Calculated properties

PBEsol on HSE06 geometries gives the B_Al-N_i complex in wurtzite aluminum nitride (charge +1, spin 1, about Cs symmetry, nucleus: Al with 4 N at 1.87 to 1.90 Å, 4.2 Å from the atom with the most spin, mean of 2 alike) (remark: the ground state is unsure; the isotropic part lacks core polarization) a ²⁷Al Fermi contact coupling A_iso of 9.03 MHz and a ²⁷Al dipolar hyperfine coupling b (A∥ = a_iso + 2b) of 1.08 MHz. hybrid DFT (HSE06) predicts that the H_i-H_i complex in θ-alumina (charge -1, spin 1/2, about C1 symmetry, nucleus: Al with 4 O at 1.76 to 1.83 Å and 1 H at 2.00 Å, 2.0 Å from the atom with the most spin) (remark: this charge is never the stable one; the isotropic part lacks core polarization) has a ²⁷Al Fermi contact coupling A_iso of 10.9 MHz and a ²⁷Al dipolar hyperfine coupling b (A∥ = a_iso + 2b) of 7.65 MHz.